Simulation summary

crystal & symmetry & case & functional & result \\
\hline
Ge2 Lu1 Ru2 & I4/mmm, No. 139 & - & r2SCAN+rVV10 & volume 17.1 Å³ per atom \\
TlScS2 & P63/mmc & (0001) surface, against: TiO2 & r2SCAN+rVV10 & semilocal ionisation energy 3.80 eV; semilocal electron affinity 2.64 eV \\